First-principles data

With r²SCAN, we obtain for monoclinic Pt$_{2}$BaP$_{3}$ (#14) a volumetric mass density of 7.58 g/cm^3, an energy relative to the most stable decomposition products of -20 meV/atom and an E$_{coh}$ per atom of 4.97 eV/atom.